DFT results

| Compound | Symmetry | System | Method | Result |
|---|---|---|---|---|
| Pb4Ti2Sb2O13 | P1 | (001) surface | r2SCAN+rVV10 | γ_surf 1.1 J/m² |
| RhAu8 | I4/mmm | (100) surface | r2SCAN | work function Φ 5.1 eV |